| formula | space group | case | method | frequency of the lowest Γ-point optical mode (negative values denote imaginary frequencies) [1/cm] |
|---|---|---|---|---|
| AlHf$_{4}$N$_{4}$ (aluminum hafnium nitride) | I4/m | at 4 GPa | MACE-MPA-0 (machine-learned potential) | 86.07 |
| YZrCu$_{2}$Ge$_{2}$ (yttrium zirconium copper germanide) | P$\bar{6}$m2 | - | DFT-HSE06 | 103.5 |